{"compound": "HCOOH(ads) → CHOH(ads) + O(ads) on Ru(10-15) with 0.6 nm⁻² of preadsorbed para-cymene", "system": "1.69 nm² cell, cymene: p-cymene", "method": "optB88-vdW//rev-vdW-DF2", "remark": "the same calculation in rev-vdW-DF2 missed its lab check on clean surfaces' barriers; the barrier may be far too high, as the path may not begin at the reactant's lowest pose; the search may have missed a lower arrangement of the layer; the clean surface was searched harder than the layer; the clean surface's value is doubtful; the clean surface's cell may differ in width", "TS energy shift, covered minus clean surface, gas-referenced [eV]": 0.05}
{"compound": "reaction Ir(Me-amd)(CO)2* → Ir(Me-amd)(CO)* + CO* on Ir(111) precovered with 7.4 Si per nm²", "system": "1.61 nm² cell, Me-amd: N,N'-dimethylacetamidinate", "method": "rev-vdW-DF2", "remark": "this method missed its lab check on clean surfaces' barriers; the barrier may be far too high, as the path may not begin at the reactant's lowest pose; it binds differently on the clean surface", "TS energy shift, covered minus clean surface, gas-referenced [eV]": 2.11}